First-principles data

* Cs2NaCrI6 (cesium sodium chromium iodide) in P-3m1: DFT-PBEsol E_form -1.22 eV atom⁻¹
* C10H8N2S2 in P2_1/c: rVV10 E_form -0.08 eV atom⁻¹
* C3H6Te in P2_1/c: rVV10 E_form 0.01 eV atom⁻¹
* Fe-Mg-Al-Ga compound FeMg2Al3Ga3 in P-62m: DFT (LDA) (remark: doubtful: it includes the strain energy of another functional's geometry) E_form -0.04 eV atom⁻¹
* Rb4Mg2SnSi (rubidium magnesium tin silicide) in Amm2: DFT-r2SCAN E_form -0.12 eV atom⁻¹
* Al2Ga3P4As in R3m: DFT-r2SCAN E_form -0.58 eV atom⁻¹
* MgInFeCl6 (magnesium indium iron chloride) in P312: DFT-r2SCAN E_form -1.39 eV atom⁻¹
* Co-Al compound CoAl2 in Fm-3m: PET-OMat-S (machine-learned potential) E_form -0.30 eV atom⁻¹
* C8H24Cl2AuN4O8 in P-1: r²SCAN+rVV10 E_form -0.19 eV atom⁻¹
* TaGeSb in P4/nmm: DFT-PBEsol E_form -0.26 eV atom⁻¹
* Ca4Zn2N2AsP in Pm: mBEEF (remark: doubtful: it includes the strain energy of another functional's geometry) E_form -0.96 eV atom⁻¹
* Sc2S in P-3m1: MACE-MPA-0 (machine-learned potential) (remark: doubtful: it includes the strain energy of another functional's geometry) E_form -1.21 eV atom⁻¹
* VNiSi3 (vanadium nickel silicide) in Cmmm: r²SCAN+rVV10 E_form -0.15 eV atom⁻¹
* TiPt7 in P-6m2: DFT-HSE06 E_form -0.46 eV atom⁻¹
* HfZr2Pt2NiAl3 in Cm: DFT-r2SCAN E_form -0.99 eV atom⁻¹
* Ce2NiRh5B2 (cerium nickel rhodium boride) in I4/mmm: MACE-MPA-0 (machine-learned potential) E_form -0.72 eV atom⁻¹
* Ag2SiSe2S in Cmc2_1: DFT-HSE06 E_form -0.39 eV atom⁻¹
* CsMg3ZnPAs2 in Pmm2: DFT-PBEsol E_form -0.57 eV atom⁻¹
* Ru-Co-Ni compound Ru2Co2Ni5 in C2/m: DFT-r2SCAN (remark: doubtful: it includes the strain energy of another functional's geometry) E_form 0.12 eV atom⁻¹
* Mn2AlZn in P4/mmm: DFT-PBEsol E_form -0.07 eV atom⁻¹
* Co-Pd-Ni compound Co6PdNi in Pmm2: DFT-PBEsol E_form 0.04 eV atom⁻¹
* In2GaAs3 (indium gallium arsenide) in Immm: RPA@r²SCAN E_form -0.06 eV atom⁻¹
* VTi2NbO8 (vanadium titanium niobium oxide) in Cmm2: optB88-vdW (remark: doubtful: it includes the strain energy of another functional's geometry) E_form -3.10 eV atom⁻¹
* BaCa3Zn2N2As2 in Pm: DFT-PBEsol E_form -0.89 eV atom⁻¹